r2SCAN predicts that orthorhombic Y4Cu3Au in Pmm2 has an ε_2^inter(3 eV) of 6.0 and an ε_2^inter(5 eV) of 4.7.